DFT results

OH-terminated m-HfO<sub>2</sub>(-111) (terminal OH: 2.3 nm⁻², bridging OH: 2.3 nm⁻²), Si atom (in Br3Si; bonded to 3 Br, and to 2 O of the surface) of reacted SiBr4 (split into Br3Si (on Hf and O) and Br (on Hf)), adsorbate coverage of 0.76 per nm²
functional: r2SCAN+rVV10
remark: other products may be lower
minimum bond distance r<sub>min</sub>(Si–Br): 2.30 Å
longest Si–Br bond length: 2.32 Å
min. Si-O bond length (to surface): 1.69 Å
maximum bond length r<sub>max</sub>(Si–O_surf): 1.75 Å
height z (z = 0 at the top heavy atom of the adsorbate-free surface): 0.7 Å